{"formula": "Sn2Ge3Si3", "sg": "P1, no. 1", "case": "neutral Ge_Si (next to 3 Ge and 1 Sn), 32-atom simulation cell, with respect to the elemental phases", "xc": "DFT-PBEsol", "formation energy E_f [eV]": -0.09}
{"formula": "Bi2SO5", "sg": "Aem2, no. 39", "case": "neutral O_i, 32-atom simulation cell, with respect to the elemental phases", "xc": "MACE-MPA-0 (machine-learned potential)", "remark": "doubtful: it includes the strain energy of another functional's geometry", "formation energy E_f [eV]": 0.51}
{"formula": "θ-Al2O3", "case": "neutral F_i, 30-atom simulation cell, Al-rich chemical potentials", "xc": "SevenNet-0 (machine-learned potential)", "formation energy E_f [eV]": 0.43}
{"formula": "Hf2Ti2CN3", "sg": "R-3m", "case": "neutral N vacancy (next to 3 Hf and 3 Ti), 32-atom cell, from the pure elements", "xc": "DFT-PBEsol", "formation energy E_f [eV]": 3.18}
{"formula": "willemite-II Si3N4", "case": "neutral V_Si, 28-atom simulation cell, N-rich chemical potentials", "xc": "PBEsol+D3", "remark": "doubtful: it includes the strain energy of another functional's geometry", "formation energy E_f [eV]": 7.55}
{"formula": "SnGe3Te4", "sg": "Cm, no. 8", "case": "neutral Ge_i, 24-atom simulation cell, with respect to the elemental phases", "xc": "DFT-r2SCAN", "remark": "doubtful: it includes the strain energy of another functional's geometry", "formation energy E_f [eV]": 2.74}
{"formula": "Zr2Ta5C7", "sg": "C2/m, no. 12", "case": "neutral Zr_Ta (site 3 of 3), 28-atom simulation cell, with respect to the elemental phases", "xc": "PET-OMat-S (machine-learned potential)", "formation energy E_f [eV]": -0.61}
{"formula": "W3MoS4Te4", "sg": "Pm, no. 6", "case": "neutral H_i, 24-atom simulation cell, with respect to the elemental phases", "xc": "PET-OMat-S (machine-learned potential)", "remark": "doubtful: it includes the strain energy of another functional's geometry", "formation energy E_f [eV]": 0.78}
{"formula": "silver subfluoride (Ag2F)", "sg": "P-3m1", "case": "neutral Ag vacancy, 27-atom cell, Ag-rich", "xc": "PBEsol+D3(BJ)", "remark": "doubtful: it includes the strain energy of another functional's geometry", "formation energy E_f [eV]": 1.05}
{"formula": "Si4GeC3", "sg": "P-43m", "case": "neutral C interstitial, 32-atom cell, from the pure elements", "xc": "DFT-PBE", "formation energy E_f [eV]": 1.95}
{"formula": "CsSbP2O8", "sg": "P-3", "case": "neutral P vacancy, 36-atom cell, from the pure elements", "xc": "SevenNet-l3i5 (machine-learned potential)", "formation energy E_f [eV]": 10.86}
{"formula": "CsRb", "sg": "P4/mmm, no. 123", "case": "neutral V_Cs, 32-atom simulation cell, Cs-rich chemical potentials", "xc": "PET-OMat-S (machine-learned potential)", "remark": "doubtful: it relaxed to a cell whose proportions differ from the given one's by over 8%", "formation energy E_f [eV]": 0.24}